When nitrogen at an interstitial site (N_i) in fluorite CaF2 is calculated with r²SCAN (remark: the guest may have taken a host atom's site), the d_min(N–Ca), q = -3 is 2.12 Å.